Simulation summary

At the MACE-MPA-0 (machine-learned potential) level, the (010) facet of Al1 Ga2 Sr2 [C2/m, no. 12] (t_film = 6.9 Å) shows an E_surf of 0.7 J/m^2.
According to r²SCAN, the (0001) facet of Sn2 V1 [P6222, no. 180] (t_film = 7.3 Å) (remark: doubtful) has an E_surf of 0.6 J/m^2.
According to PET-OMat-S (machine-learned potential), the (110) facet of Au1 Pt1 W1 [P4/nmm, no. 129] (t_film = 9.8 Å) has an E_surf of 2.1 J/m^2.
According to PBEsol, the (001) surface of V4AlSe8 [F-43m] (15.1 Å film) has an E_surf of 0.4 J/m^2.
At the vdW-DF2 level, the (001) facet of Ba4 O1 Zn1 [Cmcm, no. 63] (t_film = 10.7 Å) (remark: doubtful: it includes the strain energy of another functional's geometry) shows an E_surf of 0.5 J/m^2.
At the TM level, the (001) facet of NaCl-type uranium antimonide (t_film = 12.2 Å) (remark: doubtful: it includes the strain energy of another functional's geometry) shows an E_surf of 0.6 J/m^2.
At the r²SCAN+SOC level, the (101) surface of Ta3W2Ru [P4/mmm] (12.1 Å film) (remark: doubtful: it includes the strain energy of another functional's geometry) shows an E_surf of 3.4 J/m^2.
At the r²SCAN level, the (10-10) facet of Au1 Ni2 Pt1 Sc4 [R-3m, no. 166] (t_film = 5.3 Å) shows an E_surf of 1.5 J/m^2.